Relaxed structures from a DFT study of these cases:
- tetrakis(dimethylamido)hafnium adsorbed on a full inhibitor layer of phenylphosphonic acid (bound by PhPO3H2 → PC6H6O3* + ½ H2; 2.0 per nm²) on bare W(110)
- the reaction Hf(NMe2)4 → C8H23HfN4* + H* (by C-H scission; Hf(NMe2)4 = tetrakis(dimethylamido)hafnium) at a full inhibitor layer of phenylphosphonic acid (bound by PhPO3H2 → PC6H6O3* + ½ H2; 2.0 per nm²) on bare W(110)
- the reaction Hf(NMe2)4 → Hf(NMe2)3* + NMe2* (Hf(NMe2)4 = tetrakis(dimethylamido)hafnium) at a full inhibitor layer of phenylphosphonic acid (bound by PhPO3H2 → PC6H6O3* + ½ H2; 2.0 per nm²) on bare W(110)
- the reaction [C6H5O3P]H* + Hf(NMe2)4 → [C6H5O3P]Hf(NMe2)3* + HNMe2 (Hf(NMe2)4 = tetrakis(dimethylamido)hafnium) at a full inhibitor layer of phenylphosphonic acid (bound by PhPO3H2 → PC6H6O3* + ½ H2; 2.0 per nm²) on bare W(110)
- tetrakis(dimethylamido)hafnium adsorbed on a full inhibitor layer of phenylphosphonic acid (bound by PhPO3H2 → PC6H6O3* + ½ H2; 2.0 per nm²), less one molecule per cell, on bare W(110)
- the reaction Hf(NMe2)4 → C8H23HfN4* + H* (by C-H scission; Hf(NMe2)4 = tetrakis(dimethylamido)hafnium) at a full inhibitor layer of phenylphosphonic acid (bound by PhPO3H2 → PC6H6O3* + ½ H2; 2.0 per nm²), less one molecule per cell, on bare W(110)

They can include metastable forms and reference structures, such as a clean host or a free molecule. Learned potentials proposed many of the starting structures, and made any amorphous part.

A slab (C26H42HfN4O9P3W84), relaxed in r2SCAN+rVV10 with the first 42 atoms held:
169
Lattice="12.9382 0 0 -5.9863 11.47 0 0 0 30" pbc="T T F"
W 3.862 0.273 6
W 11.586 0.819 6
W 6.373 1.365 6
W 1.159 1.912 6
W 8.883 2.458 6
W 3.669 3.004 6
W -1.545 3.55 6
W 6.179 4.096 6
W 0.965 4.643 6
W 8.69 5.189 6
W 3.476 5.735 6
W -1.738 6.281 6
W 5.986 6.827 6
W 0.772 7.374 6
W 8.497 7.92 6
W 3.283 8.466 6
W -1.931 9.012 6
W 5.793 9.558 6
W 0.579 10.104 6
W -4.635 10.651 6
W 3.09 11.197 6
W 0 0 8.235
W 7.724 0.546 8.235
W 2.51 1.092 8.235
W 10.235 1.639 8.235
W 5.021 2.185 8.235
W -0.193 2.731 8.235
W 7.531 3.277 8.235
W 2.317 3.823 8.235
W 10.042 4.37 8.235
W 4.828 4.916 8.235
W -0.386 5.462 8.235
W 7.338 6.008 8.235
W 2.124 6.554 8.235
W -3.09 7.101 8.235
W 4.635 7.647 8.235
W -0.579 8.193 8.235
W 7.145 8.739 8.235
W 1.931 9.285 8.235
W -3.283 9.832 8.235
W 4.441 10.378 8.235
W -0.772 10.924 8.235
W 8.881 2.444 10.447
W 6.181 4.099 10.435
W 3.464 5.726 10.44
W 8.498 7.92 10.438
W 3.862 0.252 10.458
W 11.589 0.828 10.49
W 6.363 1.359 10.476
W 1.157 1.918 10.498
W 3.681 2.986 10.471
W -1.546 3.559 10.489
W 0.953 4.632 10.48
W 8.678 5.192 10.468
W -1.749 6.273 10.462
W 5.98 6.831 10.457
W 0.752 7.338 10.479
W 3.272 8.464 10.476
W -1.916 9.01 10.469
W 5.792 9.583 10.465
W 0.596 10.106 10.483
W -4.625 10.661 10.478
W 3.103 11.196 10.466
W 5.016 2.139 12.581
W 10.023 4.372 12.588
W 4.635 7.635 12.562
W -0.542 8.173 12.563
W 7.121 8.773 12.647
W 1.923 9.251 12.647
W 12.903 0.042 12.682
W 7.71 0.51 12.695
W 2.517 1.061 12.729
W 10.2 1.645 12.713
W 7.524 3.304 12.674
W 2.355 3.8 12.675
W 4.871 4.913 12.676
W 7.337 6.043 12.664
W 2.127 6.505 12.701
W -3.113 7.091 12.698
W -3.258 9.818 12.654
W 4.432 10.316 12.699
W -0.173 2.729 12.777
W -0.466 5.46 12.834
W -0.776 10.881 12.763
C 4.05 6.341 14.528
C 6.988 2 14.622
C 9.153 3.189 14.582
C 4.076 3.868 14.724
O 12.735 0.017 14.811
C 7.674 0.716 14.839
C 9.128 0.742 14.829
O 2.415 1.179 14.814
O 0.221 2.65 14.814
C 7.704 3.246 14.814
C 1.957 5.126 14.83
C 4.801 5.114 14.838
C 2.624 6.387 14.831
C 8.266 6.622 14.764
H 4.538 7.289 14.798
C 7.137 7.526 14.758
C -3.092 8.545 14.824
C 7.378 8.954 14.828
C -4.182 9.469 14.751
C 9.891 1.956 14.877
C 2.62 3.845 14.866
H 9.677 4.115 14.869
N -0.77 5.765 14.908
C -3.337 7.14 14.9
H -0.095 7.779 14.878
O 4.763 9.836 14.9
O -0.66 10.904 14.874
H 5.954 1.974 14.962
H 4.568 2.973 15.091
H -4.016 10.48 15.119
H 0.946 5.102 15.171
H 8.113 5.641 15.201
H 6.228 7.163 15.209
H -2.139 8.932 15.158
H 3.618 11.315 15.191
P 1.675 2.441 15.277
H -2.601 6.49 15.321
P 6.199 10.149 15.282
H 10.827 1.969 15.426
H 5.717 5.154 15.415
H 2.258 7.208 15.428
H -1.426 3.869 15.548
H 7.276 3.996 15.467
O 1.474 9.518 15.471
P 0.728 10.91 15.519
C -0.396 6.983 15.575
C -1.151 4.832 15.95
H 0.477 6.816 16.247
H -1.195 7.359 16.228
H -1.986 5.23 16.559
H -0.321 4.657 16.661
O 1.548 2.31 16.879
O 6.145 10.235 16.911
H 4.534 7.434 16.959
H 0.841 1.686 17.091
O 0.57 11.041 17.071
H 4.012 9.09 17.161
H 7.024 10.061 17.268
H 3.169 5.652 17.461
Hf 1.266 9.095 17.539
C 4.005 8.108 17.645
H -1.678 10.117 17.552
H -2.462 8.53 17.687
H 8.898 0.386 17.783
N 2.653 7.643 17.896
C 2.642 6.233 18.23
C -1.777 9.233 18.183
H 1.625 5.842 18.284
N -0.479 8.62 18.424
H 4.123 10.777 18.508
H 4.609 8.178 18.565
H -1.177 6.634 18.698
C 3.224 11.359 18.702
H -2.241 9.529 19.134
H 3.139 6.037 19.192
C -0.616 7.418 19.229
N 2.136 10.464 19.165
H 1.314 11.051 19.298
H 9.431 0.645 19.461
H 0.359 7.009 19.502
H -1.156 7.638 20.16
H 3.316 9.141 20.279
C 2.47 9.807 20.439
H 1.618 9.218 20.776
H 2.731 10.543 21.206

A slab (C26H42HfN4O9P3W84), relaxed in r2SCAN+rVV10 with the first 42 atoms held:
169
Lattice="12.9382 0 0 -5.9863 11.47 0 0 0 30" pbc="T T F"
W 3.862 0.273 6
W 11.586 0.819 6
W 6.373 1.365 6
W 1.159 1.912 6
W 8.883 2.458 6
W 3.669 3.004 6
W -1.545 3.55 6
W 6.179 4.096 6
W 0.965 4.643 6
W 8.69 5.189 6
W 3.476 5.735 6
W -1.738 6.281 6
W 5.986 6.827 6
W 0.772 7.374 6
W 8.497 7.92 6
W 3.283 8.466 6
W -1.931 9.012 6
W 5.793 9.558 6
W 0.579 10.104 6
W -4.635 10.651 6
W 3.09 11.197 6
W 0 0 8.235
W 7.724 0.546 8.235
W 2.51 1.092 8.235
W 10.235 1.639 8.235
W 5.021 2.185 8.235
W -0.193 2.731 8.235
W 7.531 3.277 8.235
W 2.317 3.823 8.235
W 10.042 4.37 8.235
W 4.828 4.916 8.235
W -0.386 5.462 8.235
W 7.338 6.008 8.235
W 2.124 6.554 8.235
W -3.09 7.101 8.235
W 4.635 7.647 8.235
W -0.579 8.193 8.235
W 7.145 8.739 8.235
W 1.931 9.285 8.235
W -3.283 9.832 8.235
W 4.441 10.378 8.235
W -0.772 10.924 8.235
W 8.867 2.45 10.441
W 8.512 7.906 10.443
W 3.852 0.259 10.452
W 11.591 0.819 10.475
W 6.348 1.373 10.475
W 1.151 1.908 10.499
W 3.671 2.994 10.472
W -1.563 3.53 10.463
W 6.176 4.11 10.453
W 0.951 4.64 10.466
W 8.684 5.185 10.482
W 3.478 5.739 10.458
W -1.737 6.263 10.457
W 5.986 6.828 10.491
W 0.779 7.389 10.464
W 3.291 8.456 10.489
W -1.914 9.009 10.472
W 5.799 9.569 10.48
W 0.589 10.124 10.472
W -4.623 10.657 10.481
W 3.085 11.192 10.457
W 4.978 2.153 12.566
W 10.062 4.34 12.598
W -0.381 5.422 12.588
W -0.54 8.17 12.555
W 7.204 8.726 12.65
W -3.234 9.816 12.627
W 4.422 10.357 12.618
W 12.884 0.004 12.724
W 7.676 0.546 12.676
W 2.472 1.056 12.74
W 10.182 1.63 12.694
W -0.216 2.694 12.735
W 7.516 3.292 12.705
W 2.312 3.81 12.677
W 4.827 4.949 12.717
W 7.352 6.005 12.683
W 2.137 6.561 12.717
W -3.038 7.037 12.743
W 4.61 7.677 12.67
W 1.871 9.268 12.727
W -0.788 10.899 12.756
O 4.762 9.391 14.534
C 9.268 3.102 14.625
C 7.078 1.939 14.717
C 3.779 3.912 14.696
C 1.615 5.174 14.696
C 3.771 6.385 14.718
C -3.073 8.547 14.748
C -4.271 9.367 14.669
C 7.748 0.64 14.847
C 9.21 0.644 14.795
O -0.001 2.608 14.82
C 2.312 3.881 14.83
C 8.441 6.523 14.788
C 7.236 7.339 14.756
C 7.346 8.778 14.828
O 1.726 9.438 14.83
O 6.534 11.24 14.76
O 2.268 1.211 14.861
C 9.971 1.85 14.88
C 7.813 3.179 14.856
H 9.844 3.999 14.917
C 4.53 5.137 14.876
C 2.325 6.413 14.893
C -3.189 7.126 14.94
O -0.568 10.782 14.898
H 6.037 1.941 15.046
H 4.269 2.984 14.999
H 0.557 5.157 14.985
H -4.194 10.403 14.985
H 4.256 7.285 15.101
H -2.162 9.016 15.106
H 3.697 11.199 15.13
H 8.347 5.529 15.201
H 6.335 6.903 15.168
H 10.96 1.838 15.315
P 1.447 2.442 15.299
P 6.048 9.874 15.327
P 0.908 10.654 15.287
H 1.858 7.249 15.397
H 7.398 3.948 15.5
H 5.406 5.123 15.518
H -2.422 6.599 15.49
H -2.898 10.752 16.685
H 3.986 1.676 16.806
O 5.783 9.944 16.799
O 1.334 2.297 16.867
O 0.832 10.451 16.898
H 1.62 9.974 17.186
H -1.079 2.199 17.301
H -3.578 9.237 17.29
H 3.266 3.872 17.408
H 5.03 3.719 17.523
C -2.952 10.096 17.562
H 6.401 11.322 17.617
H -1.932 9.731 17.75
N 3.946 1.906 17.802
C 4.078 3.373 17.934
H 10.561 1.229 18.028
H 6.036 1.642 18.103
C 11.568 1.631 18.182
H 5.063 0.173 18.259
N 12.529 0.532 18.404
Hf 1.782 1.199 18.452
C 5.084 1.239 18.463
N -3.493 10.802 18.711
H 4.035 3.625 18.995
H 11.558 2.291 19.053
H 0.813 3.897 19.089
H 5.01 1.407 19.539
H 5.106 10.921 19.524
H 6.762 10.318 19.641
C 6.156 11.22 19.593
H -4.035 9.032 19.722
C -3.491 9.972 19.894
N 1.705 2.299 20.133
C 1.156 3.645 20.096
H -2.467 9.705 20.197
H 1.907 4.392 20.391
H 12.289 0.346 20.497
H -3.97 10.477 20.737
H 0.302 3.747 20.779
H 2.659 0.963 21.447
C 2.195 1.951 21.45
H 2.953 2.67 21.792
H 1.389 1.947 22.198

A slab (C24H35HfN3O9P3W84), relaxed in r2SCAN+rVV10 with the first 42 atoms held:
159
Lattice="12.9382 0 0 -5.9863 11.47 0 0 0 30" pbc="T T F"
W 3.862 0.273 6
W 11.586 0.819 6
W 6.373 1.365 6
W 1.159 1.912 6
W 8.883 2.458 6
W 3.669 3.004 6
W -1.545 3.55 6
W 6.179 4.096 6
W 0.965 4.643 6
W 8.69 5.189 6
W 3.476 5.735 6
W -1.738 6.281 6
W 5.986 6.827 6
W 0.772 7.374 6
W 8.497 7.92 6
W 3.283 8.466 6
W -1.931 9.012 6
W 5.793 9.558 6
W 0.579 10.104 6
W -4.635 10.651 6
W 3.09 11.197 6
W 0 0 8.235
W 7.724 0.546 8.235
W 2.51 1.092 8.235
W 10.235 1.639 8.235
W 5.021 2.185 8.235
W -0.193 2.731 8.235
W 7.531 3.277 8.235
W 2.317 3.823 8.235
W 10.042 4.37 8.235
W 4.828 4.916 8.235
W -0.386 5.462 8.235
W 7.338 6.008 8.235
W 2.124 6.554 8.235
W -3.09 7.101 8.235
W 4.635 7.647 8.235
W -0.579 8.193 8.235
W 7.145 8.739 8.235
W 1.931 9.285 8.235
W -3.283 9.832 8.235
W 4.441 10.378 8.235
W -0.772 10.924 8.235
W 3.856 0.258 10.447
W 8.872 2.447 10.442
W 3.474 5.731 10.447
W 8.508 7.912 10.444
W 11.588 0.813 10.483
W 6.35 1.371 10.476
W 1.153 1.913 10.494
W 3.669 2.991 10.474
W -1.565 3.534 10.457
W 6.175 4.107 10.451
W 0.949 4.643 10.468
W 8.68 5.187 10.483
W -1.738 6.267 10.457
W 5.99 6.825 10.477
W 0.778 7.39 10.464
W 3.29 8.459 10.482
W -1.913 9.012 10.474
W 5.799 9.57 10.479
W 0.597 10.122 10.476
W -4.623 10.656 10.485
W 3.093 11.18 10.471
W 4.985 2.146 12.57
W 10.041 4.36 12.596
W -0.396 5.433 12.589
W 4.618 7.632 12.595
W -0.542 8.174 12.553
W -3.237 9.821 12.63
W 12.905 0.027 12.696
W 7.687 0.551 12.674
W 2.487 1.076 12.748
W 10.186 1.625 12.669
W -0.222 2.717 12.732
W 7.518 3.305 12.702
W 2.312 3.815 12.687
W 4.818 4.92 12.717
W 7.331 6.032 12.687
W 2.127 6.552 12.712
W -3.056 7.04 12.746
W 7.166 8.75 12.675
W 4.456 10.303 12.704
W 1.898 9.273 12.751
W -0.777 10.891 12.754
C 9.156 3.211 14.618
C 7.01 1.975 14.707
C 1.609 5.196 14.71
C 3.756 6.423 14.656
C -4.208 9.393 14.683
C 7.717 0.698 14.847
C 9.176 0.744 14.796
O 2.274 1.254 14.79
C 9.903 1.975 14.83
O 0.002 2.668 14.775
C 3.77 3.947 14.771
C 8.353 6.571 14.798
C 7.186 7.444 14.784
C -3.057 8.517 14.77
O 1.715 9.468 14.845
O 4.788 9.776 14.842
C 7.711 3.228 14.867
C 2.305 3.905 14.861
H 9.705 4.12 14.92
C 4.516 5.18 14.876
C 2.314 6.445 14.877
C -3.243 7.103 14.939
C 7.37 8.879 14.85
O -0.555 10.759 14.851
O 6.757 11.425 14.858
H 5.967 1.947 15.027
H 0.552 5.187 15.004
H 4.243 7.35 14.987
H -4.058 10.418 15.015
H 4.258 3.039 15.117
H -2.13 8.948 15.133
H 3.684 11.315 15.137
H 10.91 2.021 15.22
H 8.212 5.586 15.225
H 6.272 7.046 15.202
P 1.437 2.448 15.317
P 0.916 10.699 15.303
H 1.857 7.28 15.389
P 6.189 10.08 15.387
H 7.245 4.007 15.456
H 5.385 5.199 15.528
H -2.506 6.537 15.492
H 10.739 0.981 16.772
O 1.227 2.128 16.832
O 6.167 10.257 16.925
O 0.899 10.628 16.906
H -1.386 3.227 17.076
H -2.032 10.665 17.078
H 0.679 9.752 17.242
H -3.341 8.546 17.278
Hf 0.43 0.401 17.564
H 9.864 2.972 17.584
H 3.244 0.675 17.711
N 11.113 1.253 17.68
H 7.885 8.654 17.724
N -4.061 10.495 17.662
C 10.907 2.71 17.788
C -2.731 11.057 17.831
C -4.064 9.075 17.912
H 4.409 10.937 18.519
H 9.246 0.821 18.606
C 10.301 0.538 18.683
H 11.158 3.031 18.797
H -2.322 10.837 18.829
H -3.788 8.853 18.957
H 0.379 2.888 19.297
N 0.527 0.805 19.551
H 10.672 0.784 19.678
C 0.419 2.143 20.094
H -5.113 10.303 20.177
C -5.206 11.306 20.595
H -0.47 2.271 20.734
H 1.295 2.381 20.715
H 1.707 0.066 21.142
H 6.917 11.287 21.335

A slab (C20H36HfN4O6P2W84), relaxed in r2SCAN+rVV10 with the first 42 atoms held:
153
Lattice="12.9382 0 0 -5.9863 11.47 0 0 0 27.5" pbc="T T F"
W 3.862 0.273 6
W 11.586 0.819 6
W 6.373 1.365 6
W 1.159 1.912 6
W 8.883 2.458 6
W 3.669 3.004 6
W -1.545 3.55 6
W 6.179 4.096 6
W 0.965 4.643 6
W 8.69 5.189 6
W 3.476 5.735 6
W -1.738 6.281 6
W 5.986 6.827 6
W 0.772 7.374 6
W 8.497 7.92 6
W 3.283 8.466 6
W -1.931 9.012 6
W 5.793 9.558 6
W 0.579 10.104 6
W -4.635 10.651 6
W 3.09 11.197 6
W 0 0 8.235
W 7.724 0.546 8.235
W 2.51 1.092 8.235
W 10.235 1.639 8.235
W 5.021 2.185 8.235
W -0.193 2.731 8.235
W 7.531 3.277 8.235
W 2.317 3.823 8.235
W 10.042 4.37 8.235
W 4.828 4.916 8.235
W -0.386 5.462 8.235
W 7.338 6.008 8.235
W 2.124 6.554 8.235
W -3.09 7.101 8.235
W 4.635 7.647 8.235
W -0.579 8.193 8.235
W 7.145 8.739 8.235
W 1.931 9.285 8.235
W -3.283 9.832 8.235
W 4.441 10.378 8.235
W -0.772 10.924 8.235
W 3.854 0.261 10.445
W 8.87 2.458 10.447
W 6.182 4.1 10.437
W 3.485 5.726 10.444
W 11.595 0.827 10.456
W 6.352 1.363 10.475
W 1.163 1.916 10.486
W 3.677 2.987 10.474
W -1.563 3.538 10.462
W 0.956 4.641 10.454
W 8.689 5.208 10.506
W -1.741 6.279 10.479
W 6.007 6.838 10.506
W 0.778 7.387 10.452
W 8.492 7.911 10.46
W 3.283 8.448 10.464
W -1.942 9.007 10.497
W 5.793 9.555 10.481
W 0.58 10.109 10.49
W -4.637 10.64 10.498
W 3.092 11.185 10.46
W 12.913 0.011 12.581
W 5.001 2.151 12.565
W 10.064 4.378 12.618
W -0.384 5.393 12.56
W 4.639 7.679 12.621
W -0.552 8.174 12.584
W -3.297 9.808 12.606
W 4.389 10.35 12.579
W 7.695 0.521 12.667
W 10.223 1.64 12.684
W -0.208 2.699 12.739
W 7.525 3.29 12.698
W 2.311 3.8 12.66
W 4.843 4.92 12.693
W 7.378 6.069 12.667
W 2.137 6.553 12.674
W 1.908 9.26 12.749
W 2.506 1.064 12.759
W -0.809 10.904 12.769
W -3.077 7.081 12.864
W 7.131 8.744 12.884
H -0.364 7.323 14.46
C 9.339 3.011 14.561
C 3.764 6.421 14.555
C 9.269 0.563 14.668
C 1.62 5.236 14.663
H 6.325 11.312 14.666
C 7.804 0.603 14.82
C 10.052 1.763 14.83
C 7.148 1.909 14.75
O 0.017 2.634 14.844
C 7.899 3.128 14.842
H 9.928 3.891 14.837
C 2.329 3.956 14.814
C 3.791 3.97 14.759
C 4.528 5.197 14.84
C 2.327 6.481 14.824
H 4.275 7.353 14.827
O 2.317 1.315 14.851
O 1.704 9.424 14.858
O -0.539 10.841 14.873
H 0.572 5.212 14.979
N -2.424 7.133 15.039
H -1.209 8.876 15.012
H 3.747 11.09 14.98
H 6.119 1.916 15.107
H 4.268 3.06 15.12
N 6.964 9.299 15.056
H -4.854 11.096 15.05
C -1.133 7.8 15.16
P 1.484 2.522 15.285
P 0.92 10.67 15.3
C 7.083 10.732 15.283
H 10.98 1.765 15.385
H -1.606 5.206 15.365
H 1.903 7.309 15.375
H 7.533 3.921 15.477
H 5.414 5.243 15.455
H 4.886 9.227 15.463
H 7.438 5.885 15.709
Hf -4.013 8.515 15.674
H 9.625 5.394 15.816
C -2.35 5.89 15.805
H 5.785 7.734 15.811
C 5.833 8.817 15.848
H -0.66 7.633 16.135
H 6.841 11.014 16.318
H 2.305 0.208 16.735
H -2.061 6.088 16.846
C 7.441 6.057 16.793
O 1.405 2.341 16.884
H 5.945 9.115 16.899
O 0.786 10.532 16.9
N -3.053 9.699 17.006
H 6.395 6.057 17.139
N 8.1 7.3 17.1
H 3.996 0.039 17.184
H 0.681 2.857 17.254
H 7.932 5.196 17.278
H 1.616 10.243 17.296
C -2.999 11.104 17.342
H -2.241 7.889 17.769
H -1.118 9.271 17.75
C -2.161 8.971 17.902
H -3.261 11.256 18.4
C 7.961 7.587 18.514
H 6.901 7.571 18.809
H 8.363 8.569 18.756
H -2.419 9.182 18.95
H 8.473 6.835 19.135

A slab (C20H36HfN4O6P2W84), relaxed in r2SCAN+rVV10 with the first 42 atoms held:
153
Lattice="12.9382 0 0 -5.9863 11.47 0 0 0 27.5" pbc="T T F"
W 3.862 0.273 6
W 11.586 0.819 6
W 6.373 1.365 6
W 1.159 1.912 6
W 8.883 2.458 6
W 3.669 3.004 6
W -1.545 3.55 6
W 6.179 4.096 6
W 0.965 4.643 6
W 8.69 5.189 6
W 3.476 5.735 6
W -1.738 6.281 6
W 5.986 6.827 6
W 0.772 7.374 6
W 8.497 7.92 6
W 3.283 8.466 6
W -1.931 9.012 6
W 5.793 9.558 6
W 0.579 10.104 6
W -4.635 10.651 6
W 3.09 11.197 6
W 0 0 8.235
W 7.724 0.546 8.235
W 2.51 1.092 8.235
W 10.235 1.639 8.235
W 5.021 2.185 8.235
W -0.193 2.731 8.235
W 7.531 3.277 8.235
W 2.317 3.823 8.235
W 10.042 4.37 8.235
W 4.828 4.916 8.235
W -0.386 5.462 8.235
W 7.338 6.008 8.235
W 2.124 6.554 8.235
W -3.09 7.101 8.235
W 4.635 7.647 8.235
W -0.579 8.193 8.235
W 7.145 8.739 8.235
W 1.931 9.285 8.235
W -3.283 9.832 8.235
W 4.441 10.378 8.235
W -0.772 10.924 8.235
W 3.857 0.266 10.45
W 6.175 4.09 10.438
W 11.6 0.831 10.465
W 6.354 1.358 10.476
W 1.162 1.93 10.491
W 8.878 2.45 10.45
W 3.671 2.988 10.477
W -1.562 3.54 10.478
W 0.949 4.644 10.472
W 8.679 5.179 10.483
W 3.473 5.726 10.453
W -1.739 6.274 10.466
W 5.984 6.812 10.483
W 0.779 7.393 10.469
W 8.496 7.916 10.46
W 3.283 8.443 10.475
W -1.921 9.03 10.483
W 5.787 9.551 10.464
W 0.592 10.115 10.494
W -4.625 10.664 10.478
W 3.097 11.178 10.47
W 4.997 2.141 12.564
W 10.05 4.395 12.642
W -0.404 5.437 12.603
W 7.344 6.023 12.621
W -3.109 7.107 12.642
W 4.655 7.667 12.645
W -0.591 8.178 12.581
W 7.156 8.724 12.634
W -3.294 9.816 12.606
W 4.426 10.347 12.6
W 6.944 11.451 12.574
W 7.706 0.533 12.675
W 10.234 1.645 12.708
W 7.528 3.284 12.695
W 2.313 3.803 12.688
W 4.832 4.914 12.7
W 2.135 6.559 12.711
W 2.493 1.056 12.769
W -0.203 2.69 12.771
W 1.902 9.258 12.8
W -0.799 10.891 12.806
C 9.303 3.086 14.614
C 3.825 6.419 14.626
C 9.249 0.615 14.741
C 7.128 1.926 14.746
C 1.665 5.218 14.737
C 7.783 0.616 14.823
O 0.057 2.601 14.846
C 3.826 3.955 14.776
O 1.687 9.453 14.819
O 2.305 1.24 14.859
C 10.013 1.83 14.867
C 7.854 3.164 14.857
C 2.36 3.924 14.859
H 9.866 3.99 14.918
C 4.573 5.179 14.869
C 2.383 6.461 14.872
H 4.36 7.341 14.924
O -0.529 10.805 14.853
H 6.085 1.924 15.055
H 4.319 3.042 15.101
H 0.617 5.215 15.053
H 3.747 11.158 15.062
H -3.582 7.243 15.248
P 1.51 2.475 15.34
H 10.959 1.838 15.391
H 7.453 3.979 15.448
H 5.488 5.214 15.45
H 1.944 7.302 15.392
P 0.922 10.667 15.436
H -1.15 7.888 15.539
H -4.7 10.32 15.523
H 6.922 11.458 15.715
C -5.477 10.646 16.227
H 4.175 1.191 16.275
C -3.73 7.496 16.312
H 8.183 7.866 16.403
H 6.755 9.815 16.362
C -1.396 8.017 16.606
N -2.768 8.473 16.761
O 1.437 2.307 16.915
H 9.299 6.561 16.887
O 0.857 10.559 16.934
H -0.679 8.736 17.021
H -1.245 7.05 17.107
H 1.4 1.33 17.157
H 5.5 1.879 17.247
C 4.529 1.374 17.291
N -4.907 11.093 17.506
H -0.496 11.062 17.49
Hf -3.067 10.187 17.72
H 3.812 2.014 17.806
N 4.674 0.08 17.995
H 12.263 0.665 18.041
C 6.963 11.386 18.456
H 6.374 10.49 18.688
C 5.224 0.298 19.348
H 6.197 0.788 19.266
H -2.731 7.431 19.257
H 0.413 0.317 19.387
N -3.131 9.459 19.58
H 4.556 0.93 19.934
H -0.636 10.811 19.851
C -2.97 8.107 20.077
H -3.556 11.411 20.261
H -3.886 7.751 20.566
C -3.461 10.388 20.645
H -2.161 8.053 20.818
H -4.413 10.132 21.128
H -2.683 10.405 21.42

A slab (C20H36HfN4O6P2W84), relaxed in r2SCAN+rVV10 with the first 42 atoms held:
153
Lattice="12.9382 0 0 -5.9863 11.47 0 0 0 27.5" pbc="T T F"
W 3.862 0.273 6
W 11.586 0.819 6
W 6.373 1.365 6
W 1.159 1.912 6
W 8.883 2.458 6
W 3.669 3.004 6
W -1.545 3.55 6
W 6.179 4.096 6
W 0.965 4.643 6
W 8.69 5.189 6
W 3.476 5.735 6
W -1.738 6.281 6
W 5.986 6.827 6
W 0.772 7.374 6
W 8.497 7.92 6
W 3.283 8.466 6
W -1.931 9.012 6
W 5.793 9.558 6
W 0.579 10.104 6
W -4.635 10.651 6
W 3.09 11.197 6
W 0 0 8.235
W 7.724 0.546 8.235
W 2.51 1.092 8.235
W 10.235 1.639 8.235
W 5.021 2.185 8.235
W -0.193 2.731 8.235
W 7.531 3.277 8.235
W 2.317 3.823 8.235
W 10.042 4.37 8.235
W 4.828 4.916 8.235
W -0.386 5.462 8.235
W 7.338 6.008 8.235
W 2.124 6.554 8.235
W -3.09 7.101 8.235
W 4.635 7.647 8.235
W -0.579 8.193 8.235
W 7.145 8.739 8.235
W 1.931 9.285 8.235
W -3.283 9.832 8.235
W 4.441 10.378 8.235
W -0.772 10.924 8.235
W 3.857 0.264 10.438
W 8.876 2.457 10.442
W 6.183 4.104 10.438
W 3.48 5.727 10.445
W 11.601 0.828 10.46
W 6.356 1.363 10.469
W 1.164 1.919 10.49
W 3.675 2.99 10.47
W -1.559 3.537 10.464
W 0.953 4.641 10.462
W 8.688 5.206 10.502
W -1.742 6.275 10.477
W 6.001 6.834 10.503
W 0.772 7.389 10.46
W 8.486 7.905 10.464
W 3.277 8.447 10.464
W -1.943 9.006 10.498
W 5.79 9.553 10.477
W 0.582 10.111 10.488
W -4.633 10.639 10.498
W 3.095 11.184 10.459
W 12.92 0.005 12.588
W 5.005 2.156 12.556
W 10.064 4.381 12.616
W -0.391 5.403 12.578
W 4.633 7.67 12.615
W -0.568 8.178 12.587
W -3.295 9.817 12.587
W 4.393 10.347 12.571
W 7.707 0.527 12.668
W 2.518 1.069 12.746
W 10.227 1.642 12.687
W 7.528 3.286 12.671
W 2.316 3.803 12.674
W 4.842 4.919 12.688
W 7.375 6.07 12.701
W 2.128 6.549 12.687
W -0.798 10.916 12.746
W -0.198 2.698 12.757
W 1.904 9.265 12.751
W -3.087 7.068 12.859
W 7.121 8.733 12.852
C 9.326 3.049 14.558
C 3.776 6.415 14.558
C 9.261 0.601 14.697
C 7.136 1.942 14.741
C 1.64 5.215 14.693
H -0.458 7.597 14.699
H 6.33 11.314 14.677
C 7.796 0.636 14.827
O 2.373 1.292 14.843
C 10.04 1.804 14.839
C 7.885 3.162 14.819
C 2.357 3.938 14.832
H 9.919 3.934 14.82
C 3.824 3.968 14.761
C 4.557 5.202 14.845
C 2.34 6.466 14.836
H 4.283 7.348 14.821
O -0.542 10.89 14.843
O 0.061 2.598 14.857
O 1.694 9.45 14.861
H -4.825 11.048 14.943
H 0.595 5.188 15.016
N -2.528 7.205 15.014
H -1.519 9.053 14.983
H 3.738 11.137 15.022
H 6.103 1.95 15.085
H 4.311 3.059 15.108
H 4.809 9.298 15.14
N 6.93 9.306 15.062
C 7.123 10.735 15.243
P 1.523 2.487 15.301
C -1.351 8.019 15.254
P 0.907 10.698 15.294
H 10.968 1.816 15.397
H 7.483 4.002 15.365
H -1.59 5.343 15.44
H 1.912 7.292 15.388
H 5.452 5.273 15.456
Hf 8.448 7.86 15.698
C 5.675 8.976 15.741
H -3.026 10.553 15.699
H 9.625 5.421 15.78
C -2.39 5.996 15.822
H 5.589 7.902 15.897
H -1.037 7.994 16.307
H 6.968 11.05 16.285
H 5.62 9.473 16.717
C -2.995 10.34 16.77
O 1.386 2.31 16.893
H -2.177 6.247 16.871
O 0.734 10.543 16.889
H 8.486 4.629 16.974
N 7.641 6.574 17.105
N -3.609 9.069 17.099
H -1.939 10.366 17.066
H 2.15 1.846 17.254
H 1.523 10.164 17.291
H -3.509 11.17 17.284
H 6.83 4.672 17.574
C 7.791 5.21 17.573
H 6.81 8.34 17.943
H 5.72 6.936 17.967
C 6.769 7.257 18.059
C -3.343 8.747 18.487
H 8.161 5.199 18.609
H -3.71 7.753 18.74
H -2.262 8.772 18.693
H 7.088 7.039 19.087
H -3.811 9.474 19.169
